Simulation summary

trigonal NiCuSb2(11-20) (space group P-3m1), 8.1 Å thick layer
functional: DFT (LDA)
remark: doubtful: it includes the strain energy of another functional's geometry
surface energy: 1.03 J/m^2

WC-type NbN(11-20), 14.6 Å thick layer
functional: MACE-MPA-0 (machine-learned potential)
surface energy: 2.40 J/m^2

trigonal Fe2Ni(10-11) (space group P-3m1), 4.0 Å thick layer
functional: MACE-MPA-0 (machine-learned potential)
surface energy: 2.00 J/m^2

rhombohedral TiCrCN(11-20) (space group R3m), 4.4 Å thick layer
functional: MACE-MPA-0 (machine-learned potential)
remark: not the ground state
surface energy: 2.46 J/m^2

cubic ordered Ta0.25Nb0.75(110) (space group Fm-3m), 9.4 Å thick layer
functional: DFT (PBEsol)
remark: doubtful: it includes the strain energy of another functional's geometry
surface energy: 2.37 J/m^2

tetragonal TiVO4(100) (space group I-4m2), 7.5 Å thick layer
functional: DFT (r2SCAN)
remark: doubtful: it includes the strain energy of another functional's geometry
surface energy: 0.55 J/m^2

CdZn2O3 (space group P3m1), (11-20) surface, 10.1 Å film
functional: PBEsol+D3
remark: doubtful: it includes the strain energy of another functional's geometry
surface energy: 1.15 J/m^2

galena (PbS), (001) face, 6.0 Å thick layer
functional: DFT (PBE)
surface energy: 0.10 J/m^2

orthorhombic ordered Zr0.5Ti0.5Si(100) (space group Pmn21), 7.5 Å thick layer
functional: PET-MAD-S 1.6 (machine-learned potential)
surface energy: 1.98 J/m^2

tetragonal KHF2(100), 11.2 Å thick layer
functional: PET-MAD-S 1.6 (machine-learned potential)
surface energy: 0.29 J/m^2

orthorhombic Hf2TiN3(001) (space group Immm), 4.7 Å thick layer
functional: DFT (PBEsol)
surface energy: 3.24 J/m^2

hexagonal ordered Hf0.5Zr0.5N(11-20) (space group P-6m2), 6.3 Å thick layer
functional: PET-OMat-S (machine-learned potential)
surface energy: 1.89 J/m^2

rhombohedral Ag(10-11) (space group R-3m), 12.3 Å thick layer
functional: SCC-DFTB (tight binding)
surface energy: 1.11 J/m^2
lab value: Ag (Fm-3m): mean surface energy 1.14 J/m² (crystal-vapor)

orthorhombic Nb2CN(001) (space group Pmmn), 18.8 Å thick layer
functional: DFT (PBEsol)
surface energy: 2.18 J/m^2

monoclinic FeCo2Ni3(100) (space group C2/m), 6.0 Å thick layer
functional: MEAM (force field)
surface energy: 1.77 J/m^2

orthorhombic K2NaAlAs2(010) (space group Ibam), 7.6 Å thick layer
functional: DFT (PBE)
surface energy: 0.16 J/m^2